According to HSE06, Sr$_3$Bi$_2$Se$_6$ (No. 166) has a calculated least direct gap of 1.24 eV and a calculated band gap with spin-orbit coupling of 0.60 eV.

According to r2SCAN, LiIr (No. 187) has a calculated band gap of 0.00 eV.

According to HSE06, LiBi3SiO7 (P63) has a calculated least direct gap of 4.28 eV, a density of 7.80 g/cm³ and an energy above competing phases of 56 meV/atom.

At the r2SCAN level, NiPd$_5$Zn$_2$ (No. 47) shows a formation energy of -0.32 eV per atom.

At the band alignment in G0W0 (on r2SCAN's bands) level, Ba$_2$AlTaO$_6$ (110) (No. 225) (remark: about 2.8 eV less on a face of like energy) shows an ionisation energy by G0W0 at the most stable face of 7.68 eV and an electron affinity by G0W0 at the most stable face of 1.94 eV.

According to r2SCAN, Sc$_6$Ni$_{13}$Pt$_3$Si$_7$ (No. 160) has a bulk modulus of 178 GPa.

According to r2SCAN+rVV10, LaSb$_3$S$_6$ (10-2) (No. 11) has a surface energy of 0.30 J/m².

At the r2SCAN level, Mn$_2$Co$_{12}$Ir$_{12}$B (10-10) (No. 143) shows a surface energy of 2.38 J/m².